Computed values

Formula & Space group & System & Theory & Remark & Result \\
\hline
cubic ZnCsH$_{3}$ & Pm$\bar{3}$m, no. 221 & - & DFT-r2SCAN & - & formation energy 0.01 eV/atom \\
tetragonal Al$_{2}$InCr & I4/mmm, no. 139 & - & PBEsol+SOC & - & magnetic moment 0.00 μB/atom \\
orthorhombic GaY$_{3}$O$_{6}$ & Cmc2$_{1}$, no. 36 & - & DFT-HSE06 & - & volume 13.2 Å³/atom \\
Ta7Ni & I4/mmm & at 4.5 GPa & DFT-r2SCAN & - & lattice constant a 4.532 Å; lattice constant c 13.10 Å; density 16.36 g/cm³; mean distance to the nearest neighbour 2.776 Å; shortest distance from Ni to its first shell of neighbours 2.768 Å; longest distance from Ni to its first shell of neighbours 2.768 Å \\
PbFI & - & freestanding sheet, uniaxial strain of +2% in the sheet plane, transverse to the shortest primitive vector & DFT (LDA) & - & electron affinity 4.58 eV \\
monoclinic Al$_{4}$InBN$_{6}$ & Cm, no. 8 & - & PET-MAD-S 1.6 (machine-learned potential) & - & formation energy -1.05 eV/atom \\
tetragonal In$_{8}$P$_{2}$As$_{4}$BiSb & I$\bar{4}$2m, no. 121 & - & DFT-PBEsol & - & volume 29.3 Å³/atom \\
Cd3SbBr3 & Pm-3m & - & PET-OMat-S (machine-learned potential) & - & bulk modulus 35 GPa \\
orthorhombic AlCuSSe & I2$_{1}$2$_{1}$2$_{1}$, no. 24 & (010) plane strained biaxially by +2% & DFT-HSE06 & - & volume 20.5 Å³/atom \\
hexagonal CuCo$_{3}$ & P$\bar{6}$m2, no. 187 & (0001) plane strained biaxially by +1.6% & rSCAN & - & density of states within about 0.2 eV of the Fermi level 0.899 states/eV per atom; mean Fermi velocity 2.932 10⁵ m/s; spin polarisation near the Fermi level -70.05 %; largest spin moment on one atom 1.803 μB \\
Ti2WPt3 & P3m1 & at 6 GPa & DFT-PBEsol & - & change in volume -2.453 % \\
trigonal Cd$_{2}$BeSe$_{2}$Te & P3m1, no. 156 & - & DFT (LDA) & doubtful: it includes the strain energy of another functional's geometry & formation energy -0.48 eV/atom \\
hexagonal CoFe$_{3}$Nb$_{2}$ & P6$_{3}$/mmc, no. 194 & at a pressure of 12 GPa & MS-PBEl & doubtful & calculated band gap 0.00 eV \\
cubic caesium hexafluoroiridate(IV) & Fm$\bar{3}$m, no. 225 & - & SevenNet-0 (machine-learned potential) & - & lowest optical phonon at the zone centre (negative if imaginary) 56.90 cm⁻¹ \\
orthorhombic MoHf$_{2}$As$_{6}$ & C222, no. 21 & - & DFT-r2SCAN & - & density 9.597 g/cm³; mean distance to the nearest neighbour 2.722 Å; lattice constant a 5.104 Å; lattice constant b 8.746 Å; lattice constant c 6.995 Å; mean distance from the Hf site to its 12 nearest neighbours 2.963 Å \\
hexagonal AlPd$_{2}$Ta & P6$_{3}$/mmc, no. 194 & - & DFT-PBEsol & - & density of states within about 0.2 eV of the Fermi level 0.604 states/eV per atom \\
tetragonal BiMg$_{4}$Se$_{2}$Cl & I4/mmm, no. 139 & - & PBEsol+D3 & - & electron effective mass 0.29 m_e \\
rhombohedral AlPtSr$_{2}$ & R3m, no. 160 & (0001) plane strained biaxially by +1.2% & TPSS & - & density of states within about 0.2 eV of the Fermi level 0.841 states/eV per atom; mean Fermi velocity 4.171 10⁵ m/s \\
Cu4PbSiS4Se2 & Cm & - & HISS & doubtful & calculated band gap 0.28 eV \\
CSe2 & R-3c & - & HSE06+D3 & - & calculated band gap 3.32 eV \\
hexagonal GaHgLa & P6$_{3}$/mmc, no. 194 & - & DFT-r2SCAN & - & volume 25.6 Å³/atom \\
monoclinic Sn$_{2}$Pb$_{4}$S$_{3}$Se$_{3}$ & Cm, no. 8 & - & optB88-vdW & - & hole mass (harmonic mean over directions) 0.170 m_e \\
orthorhombic AgScSe$_{2}$ & P2$_{1}$2$_{1}$2$_{1}$, no. 19 & - & optB86b-vdW & doubtful: it includes the strain energy of another functional's geometry & formation energy -1.09 eV/atom \\
cubic GaFeRuCr & F$\bar{4}$3m, no. 216 & same cell size and shape as CrRuFeAl & DFT-r2SCAN & - & reflectance at 589 nm 60.55 %; refractive index at 589 nm 4.031; refractive index at 193 nm 1.226; extinction coefficient at 193 nm 2.194 \\